Computed values

When a neutral He interstitial in CaMg11Pd (P-1) (26-atom cell) is calculated with GAM, the DOS within ~0.4 eV of E_F is 0.468 states/eV per atom.